* Ga3AlP4 (P-43m), Re on Al's site, an ordered alloy: HSE06 zero phonon line (electron capture at charge +1) 1.76 eV, relaxation energy (electron capture at charge +1) 0.10 eV, emission peak if radiative (electron capture at charge +1) 1.66 eV, emission width at 300 K (electron capture at charge +1) 0.17 eV
* rhombohedral perovskite lanthanum aluminate, Rh_Al: r2SCAN with HSE06 band edges zero phonon line (electron capture at charge +1) 3.62 eV, relaxation energy (electron capture at charge +1) 0.75 eV, mean phonon energy (electron capture at charge +1) 75 meV, lower bound on the Huang Rhys factor (electron capture at charge +1) 10.0, classical barrier to nonradiative capture (electron capture at charge +1) 2.76 eV, emission width at 300 K (electron capture at charge +1) 0.59 eV
* Zn2SnO4 (P4122), Mg on Sn's site: r2SCAN with HSE06 band edges zero phonon line (hole capture at charge -2) 1.75 eV
* rhombohedral barium titanate, Sb_Ti: HSE06 (remark: this method missed its lab check on levels) zero phonon line (hole capture at charge 0) 3.49 eV, relaxation energy (hole capture at charge 0) 0.94 eV, mean phonon energy (hole capture at charge 0) 80 meV, lower bound on the Huang Rhys factor (hole capture at charge 0) 11.7, classical barrier to nonradiative capture (hole capture at charge 0) 1.75 eV, emission peak if radiative (hole capture at charge 0) 2.56 eV
* zinc-blende ZnS (F-43m), interstitial Ag: r2SCAN with HSE06 band edges (remark: a lower state may be missing) zero phonon line (hole capture at charge -1) 3.06 eV, relaxation energy (hole capture at charge -1) 0.52 eV, mean phonon energy (hole capture at charge -1) 31 meV, lower bound on the Huang Rhys factor (hole capture at charge -1) 16.7, classical barrier to nonradiative capture (hole capture at charge -1) 3.06 eV, emission width at 300 K (hole capture at charge -1) 0.41 eV
* stibnite Sb2S3 (Pnma), Zr on Sb's site, on the 4c site with 5 S neighbours at a mean 2.70 Å: r2SCAN+rVV10 with HSE06 band edges (remark: a lower state may be missing; this method missed its lab check on levels) zero phonon line (hole capture at charge -1) 1.27 eV
* ordered In0.5Al0.5P (P-4m2, #115), Au_i: HSE06 (remark: a lower state may be missing; a charge may not be stable; this method missed its lab check on levels) zero phonon line (hole capture at charge 0) 1.65 eV, relaxation energy (hole capture at charge 0) 0.55 eV, mean phonon energy (hole capture at charge 0) 21 meV, classical barrier to nonradiative capture (hole capture at charge 0) 0.56 eV, emission peak if radiative (hole capture at charge 0) 1.10 eV, emission width at 300 K (hole capture at charge 0) 0.41 eV
* γ-InSe (R3m), interstitial Fe: r2SCAN+rVV10 with HSE06 band edges (remark: a lower state may be missing) zero phonon line (electron capture at charge +2) 0.76 eV, relaxation energy (electron capture at charge +2) 0.09 eV, emission width at 300 K (electron capture at charge +2) 0.16 eV
* magnesium aluminate spinel (Fd-3m, #227), Nb_Mg: DD-RSH-CAM zero phonon line (hole capture at charge +1) 4.97 eV, relaxation energy (hole capture at charge +1) 1.40 eV, mean phonon energy (hole capture at charge +1) 91 meV, lower bound on the Huang Rhys factor (hole capture at charge +1) 15.4, classical barrier to nonradiative capture (hole capture at charge +1) 2.27 eV, emission peak if radiative (hole capture at charge +1) 3.57 eV
* InAl3P4 (P-43m), B on P's site, an ordered alloy: HSE06 zero phonon line (electron capture at charge -1) 1.24 eV, relaxation energy (electron capture at charge -1) 0.30 eV, mean phonon energy (electron capture at charge -1) 42 meV, lower bound on the Huang Rhys factor (electron capture at charge -1) 7.3, classical barrier to nonradiative capture (electron capture at charge -1) 0.73 eV, emission peak if radiative (electron capture at charge -1) 0.94 eV
* Si2CN4 (Aea2), Ga on C's site: HSE06 (remark: not checked against measurements) zero phonon line (electron capture at charge 0) 4.16 eV, relaxation energy (electron capture at charge 0) 0.80 eV, mean phonon energy (electron capture at charge 0) 88 meV, lower bound on the Huang Rhys factor (electron capture at charge 0) 9.2, classical barrier to nonradiative capture (electron capture at charge 0) 3.51 eV, emission peak if radiative (electron capture at charge 0) 3.36 eV
* ordered Mg0.75Cd0.25Te (P-43m, #215), Nb_Cd, alloy with ordered site occupancies: HSE06 zero phonon line (hole capture at charge 0) 1.85 eV, relaxation energy (hole capture at charge 0) 0.29 eV, mean phonon energy (hole capture at charge 0) 24 meV, lower bound on the Huang Rhys factor (hole capture at charge 0) 12.0, classical barrier to nonradiative capture (hole capture at charge 0) 2.07 eV, emission peak if radiative (hole capture at charge 0) 1.56 eV
* ordered In0.25Al0.75As (P-43m, #215), vanadium-for-Al substitution, alloy with ordered site occupancies: HSE06 (remark: this method missed its lab check on levels) zero phonon line (hole capture at charge -1) 1.43 eV, relaxation energy (hole capture at charge -1) 0.17 eV, mean phonon energy (hole capture at charge -1) 29 meV, lower bound on the Huang Rhys factor (hole capture at charge -1) 5.9, classical barrier to nonradiative capture (hole capture at charge -1) 2.30 eV, emission peak if radiative (hole capture at charge -1) 1.25 eV
* cubic perovskite strontium titanate, Sc_Sr: DD-RSH-CAM (remark: this method missed its lab check on levels) zero phonon line (hole capture at charge 0) 3.88 eV, relaxation energy (hole capture at charge 0) 0.97 eV, mean phonon energy (hole capture at charge 0) 92 meV, lower bound on the Huang Rhys factor (hole capture at charge 0) 10.5, classical barrier to nonradiative capture (hole capture at charge 0) 2.20 eV, emission peak if radiative (hole capture at charge 0) 2.91 eV
* orthorhombic lead zirconate, Co_Zr: r2SCAN with HSE06 band edges (remark: this method missed its lab check on levels) zero phonon line (electron capture at charge -1) 2.24 eV, relaxation energy (electron capture at charge -1) 1.06 eV, mean phonon energy (electron capture at charge -1) 58 meV, lower bound on the Huang Rhys factor (electron capture at charge -1) 18.2, classical barrier to nonradiative capture (electron capture at charge -1) 0.33 eV, emission width at 300 K (electron capture at charge -1) 0.65 eV